Simulation summary

monoclinic CoNi₂Cu₃Al₆ [Pm] by hybrid DFT (HSE06) => net magnetization 0.08 Bohr magnetons per atom
cubic MnRh₂Ga [Fm3̄m] by hybrid DFT (HSE06) => net magnetization 1.19 Bohr magnetons per atom
cubic BaSrYFeO₆ [F4̄3m] by DFT (LDA) => net magnetization 0.30 Bohr magnetons per atom
monoclinic WTi₂O₆ [C2] by DFT (LDA) => net magnetization 0.00 Bohr magnetons per atom
monoclinic CrTlOCl₄ [C2], constrained to the MoTlOCl₄ lattice by r2SCAN+rVV10 => net magnetization 0.14 Bohr magnetons per atom
tetragonal RuNi₃Cu₄ [P4̄m2] by hybrid DFT (HSE06) => net magnetization 0.53 Bohr magnetons per atom
cubic BaCrF₆ [Fm3̄m] by r2SCAN+SOC => net magnetization 0.25 Bohr magnetons per atom
wolframite nickel tungstate, ↑↓↑↓ spin order by HLE16 => net magnetization 0.00 Bohr magnetons per atom
MnFe2MgN [P4/mmm] by LDA+SOC => net magnetization 0.64 Bohr magnetons per atom
rhombohedral RuGaO₃ [R3̄], constrained to the RuAlO₃ lattice by DFT (PBEsol) => net magnetization 0.20 Bohr magnetons per atom
orthorhombic UWB₄ [Cmmm] by DFT (PBEsol) (remark: doubtful) => net magnetization 0.11 Bohr magnetons per atom
tetragonal SmTeF [P4/nmm] by MGGAC => net magnetization 1.75 Bohr magnetons per atom
Co3Ti2Si [P-3m1] by MS1 => net magnetization 0.50 Bohr magnetons per atom
cubic NbMo₄Co [F4̄3m] by rev-vdW-DF2 (remark: not the ground state) => net magnetization 0.30 Bohr magnetons per atom
cubic Ba₂UMnO₆ [Fm3̄m] by PBEsol+U+SOC => net magnetization 0.48 Bohr magnetons per atom
hexagonal vanadium monoselenide [P6₃/mmc], (101̄0) in-plane biaxial strain of -1.2% by v2-sregTM (remark: not the ground state) => net magnetization 1.37 Bohr magnetons per atom